Calculated properties

Q: What does LAK on r²SCAN geometries give for an O atom (bonded to 2 In and 2 Ga; 3.74 Å from the defect) at an O vacancy (charge 0; the missing O was bonded to 2 In, 1 Ga and 1 Zn; nearest metals In at 1.9 Å, Zn at 2.0 Å, Ga at 2.0 Å, In at 2.1 Å and Zn at 3.3 Å) in am-InGaZnO$_{4}$ (remark: such values missed their lab check; a learned potential made the glass)?
A: The ¹⁷O C_Q is 2.52 MHz.